Formula & System & Functional & Remark & Areal density of Sc(film)–Ti(electrode) contacts [per nm²] & Closest Sc(film)···Ti(electrode) contact [angstrom] & Average contact length d_avg from scandium in the film to titanium in the electrode [angstrom] \\
\hline
a shorted capacitor of wurtzite Al0.67Sc0.33N (0001) between Ti-ended TiN(111) electrodes & 8 cation planes thick, ordered alloy with zigzag chains of the rarer cation, rock-salt TiN strained to fit the film, single domain, with Mg in place of all the outermost cations at its top interface, polarized toward the top interface, at the interface that the polarization points away from & r2SCAN+rVV10 & not checked against measurements; the electrode is strained by up to 5.6%; an interface reacted & 14.5 & 2.68 & 3.17 \\
shorted capacitor of wurtzite Al0.67Sc0.33N (0001) on Pt(111) and under Ti(0001) & 8 cation planes thick, ordered alloy with zigzag chains of the rarer cation, fcc Pt and hcp Ti strained to fit the film, single domain, polarized toward the top interface, at the interface that the polarization points toward & r2SCAN+rVV10 & not checked against measurements; an electrode reconstructed; an interface reacted & 25.3 & 2.92 & 3.23 \\